First-principles data

intermetallic Pd3Pt3NiSn (Amm2) by LAK (remark: doubtful: the average over energy may be far from the value at the Fermi level itself, and can even change the other way) -> DOS within ~0.4 eV of EF 1.188 states/eV per atom
lanthanum copper oxide LaCuO3 (Imma) by SOGGA -> DOS within ~0.4 eV of EF 0.267 states/eV per atom
CrPd5P (P4/mmm), neutral Pd vacancy (12-fold site), 28-atom cell by LDA -> DOS within ~0.4 eV of EF 0.717 states/eV per atom, electron spin polarization in an energy window around EF 66.54 %, M_tot per cell 13.69 Bohr magnetons, maximum local spin moment 3.324 Bohr magnetons
intermetallic LaRhAl5 (P4/mmm), substitutional Zn impurity at the Al site (3-fold site), 1 out of 20 by HSE06 -> DOS within ~0.4 eV of EF 0.236 states/eV per atom
CaAuAgIn (F-43m) by r²SCAN -> DOS within ~0.4 eV of EF 0.373 states/eV per atom
Rh3Al (I4/mmm), Hg substituting for Al, 1 in 8 by optPBE-vdW -> DOS within ~0.4 eV of EF 0.890 states/eV per atom
tantalum niobium vanadium carbide Ta3Nb2VC6 (C2/m) by HSE06 -> DOS within ~0.4 eV of EF 0.325 states/eV per atom
hafnium ruthenium silicide Hf4Ru7Si6 (Im-3m) by optB86b-vdW -> DOS within ~0.4 eV of EF 0.640 states/eV per atom
Hf3MoC2Si2 (P3m1), neutral C vacancy defect (next to 3 Hf and 3 Mo), 32-atom supercell by r2SCAN+D3(BJ)+SOC -> DOS within ~0.4 eV of EF 0.337 states/eV per atom
Ge2BiInTe5 (P3m1), neutral Ge antisite on the In site, 36-atom supercell by HSE06 -> DOS within ~0.4 eV of EF 0.158 states/eV per atom
intermetallic Ag7Cu2 (C2/m) by HISS -> DOS within ~0.4 eV of EF 0.215 states/eV per atom
intermetallic Mg3Ir2RhSn3 (P-62m), neutral Ir vacancy defect, 27-atom supercell by r²SCAN -> DOS within ~0.4 eV of EF 0.419 states/eV per atom
intermetallic AuCu2InSn4 (P-3m1), substitutional Ni impurity at the Cu site, 1 out of 8 by HSE06 -> DOS within ~0.4 eV of EF 0.371 states/eV per atom
TiTaCo2Al4 (P4mm), Zn substituting for Al (next to 4 Co and 4 Ti), 25% Zn by LDA -> DOS within ~0.4 eV of EF 0.717 states/eV per atom
intermetallic RhCo2Ni3Al6 (P4mm), substitutional Ge impurity at the Al site (site 4 of 6), 1 out of 24 by PBEsol -> DOS within ~0.4 eV of EF 0.458 states/eV per atom, electron spin polarization in an energy window around EF 2.27 %, maximum local spin moment 0.120 Bohr magnetons
intermetallic Ba5Ca (P4/mmm), neutral Ba vacancy defect (next to 8 Ba), 24-atom supercell by r²SCAN -> DOS within ~0.4 eV of EF 1.543 states/eV per atom
nickel germanide Ni2Ge (P6_3/mmc), substitutional Al impurity at the Ni site (14-fold site), x_Al = 25% by r²SCAN -> DOS within ~0.4 eV of EF 0.326 states/eV per atom
PtIn5 (C2/m), Sn substituting for In (site 3 of 4), 1 in 20 by PBEsol -> DOS within ~0.4 eV of EF 0.288 states/eV per atom
TaSn4Se10 (P-3m1) by HSE06+D3(BJ) -> DOS within ~0.4 eV of EF 0.148 states/eV per atom
titanium niobium vanadium oxide Ti2NbVO8 (Immm), substitutional Ru impurity at the Ti site, 1 out of 8 by PBEsol -> DOS within ~0.4 eV of EF 0.317 states/eV per atom, electron spin polarization in an energy window around EF 72.06 %, M_tot per cell 5.984 Bohr magnetons, maximum local spin moment 1.150 Bohr magnetons
intermetallic Co9AgCu2 (C2/m), substitutional Mn impurity at the Cu site, 1 out of 8 by r2SCAN+rVV10 -> DOS within ~0.4 eV of EF 0.772 states/eV per atom, electron spin polarization in an energy window around EF -65.70 %, M_tot per cell 72.06 Bohr magnetons, maximum local spin moment 3.460 Bohr magnetons
InSnSe3 (P-1) by PBEsol (remark: doubtful: the average over energy may be far from the value at the Fermi level itself, and can even change the other way) -> DOS within ~0.4 eV of EF 0.217 states/eV per atom
zirconium titanium niobium nitride ZrTi3NbN5 (R3m), neutral N vacancy defect (site 2 of 5), 40-atom supercell by r2SCAN+D3(BJ)-ATM -> DOS within ~0.4 eV of EF 0.401 states/eV per atom
intermetallic Ti2Co (I4/mcm), neutral Ti vacancy defect, 24-atom supercell by HSE06 -> DOS within ~0.4 eV of EF 0.736 states/eV per atom